Formula; Space group; lab value; Theory; E_f [eV per atom]
Rb2MgO2; Ibam; -; r2SCAN+rVV10; -1.9
CaClF; Pnma; -; PBE; -3.1
CaFe2O4; C2221; CaFe2O4 (Pnma): formation enthalpy = -363.37 kcal/mol, or -2.251 eV/atom (298 K); PBE; -1.8
NaLuS2; R-3m; -; rev-vdW-DF2; -1.9
Rb2TlAlF6; F-43m; -; HSE06; -3.0
Li2Ga2Se3S; P21; -; PBE; -0.9
LuSc2Ir2Ga3; P3m1; -; PBE; -0.8
TlCu2Br3; Cmc21; -; r2SCAN+rVV10; -0.5
YNiPb; Pnma; -; r²SCAN; -0.5
RbAg2NbS4; C2; -; r2SCAN+rVV10; -0.8
Tl2Ag2HfTe4; C222; -; r2SCAN+rVV10; -0.5
NaCuFeF6; C2; -; r²SCAN; -2.4